Computed values

Calculations on W substituting for V in Ta6NbVC4 (P3m1) (1 in 4) with r2SCAN meta-GGA yield a calculated gap between filled and empty levels of 0.000 eV.

With r2SCAN meta-GGA, we obtain for TaSiC2 (Cm) a lattice constant a of 11.04 Å, a lattice constant b of 3.251 Å and a lattice constant c of 6.149 Å.